{"formula": "SnS-type Janus monolayer Sn2STe having Sn–S atoms on the top face and Sn–Te atoms on the bottom face", "case": "in a form with the polar displacement along the diagonal, on its own relaxed lattice", "xc": "r2SCAN", "remark": "not checked against measurements; the gap closes away from the polar form, so it's sensitive to the k-mesh", "E − E_polar [meV per 4-atom cell]": 64.02}
{"formula": "single GeS sheet adopting the SnS crystal structure", "case": "at +2% biaxial strain, in a form that is relaxed from a start with the two planes slid opposite ways, and the metals close together between the chalcogens, on the polar form's lattice", "xc": "LDA", "remark": "not checked against measurements", "E − E_polar [meV per 4-atom cell]": 115.90}
{"formula": "SnSiSeTe monolayer of the SnS structure type whose top side carries Si and Se and whose bottom side carries Sn and Te", "case": "in a form with the polar displacement turned along the zigzag axis, on the polar form's lattice", "xc": "r2SCAN", "remark": "not checked against measurements; the gap closes away from the polar form, so it's sensitive to the k-mesh", "E − E_polar [meV per 4-atom cell]": 845.67}